1. ordinary-density a-SiO₂ constructed with a bond-switching algorithm, one CO2 molecule, one amorphous cell, at its Si7O7 ring bottleneck, nearest atom 2.42 Å from the center in the gas-free matrix, minimum penetrant–matrix distance C–O 2.55 Å: r²SCAN+rVV10 (remark: the glass is a bond-switching model) hop length d over the migration barrier 2.2 Å, maximum host-atom displacement between the endpoints of the migration step 0.3 Å, diffusion barrier of that individual hop from its less stable site, with coarser settings 0.15 eV, saddle-point energy of that single hop relative to its lower-energy endpoint (lower-precision settings) 0.21 eV
2. hydrogenated amorphous carbon (a-C:H) with 36% H (modelled as C96H54), one triplet O2 molecule, at one cell's bottleneck, in a ring of 26 C atoms, centred 1.43 Å from the nearest atom of the undisturbed glass, closest contact O to H 1.70 Å: r²SCAN+rVV10 (remark: the glass is a bond-switching model; the search can miss sites where the gas takes an electron or reacts) hop length d over the migration barrier 6.9 Å, maximum host-atom displacement between the endpoints of the migration step 0.1 Å, diffusion barrier of that individual hop from its less stable site, with coarser settings 1.65 eV, saddle-point energy of that single hop relative to its lower-energy endpoint (lower-precision settings) 1.95 eV